Simulation summary

With r²SCAN, we obtain for an In atom (bonded to 5 O; 3.70 Å from the defect) at an O vacancy (charge 0; the missing O was bonded to 2 In, 1 Ga and 1 Zn; nearest metals In at 1.4 Å, Ga at 1.7 Å, Zn at 2.5 Å, In at 2.5 Å and In at 3.7 Å) in amorphous mixed oxide of indium, gallium and zinc in the atomic proportions 3:1:1 (remark: such values missed their lab check, which had only other elements; a learned potential made the glass) an indium-115 quadrupolar coupling C_Q of 181 MHz and an EFG asymmetry parameter η of 0.55.
With r²SCAN, we obtain for an O atom (bonded to 2 In and 1 Zn; to 3 In and 1 Zn without the defect; 1.63 Å from the defect) at interstitial H (charge +1; as a hydroxyl; nearest metals Zn at 2.3 Å, In at 2.6 Å, In at 2.7 Å, In at 2.8 Å and In at 2.9 Å) in amorphous mixed oxide of indium, gallium and zinc in the atomic proportions 5:1:3 (remark: such values missed their lab check; a learned potential made the glass; the sign means little, as η is near 1) a C_Q (e²qQ/h) of ¹⁷O of 3.26 MHz and an EFG asymmetry parameter η of 0.90.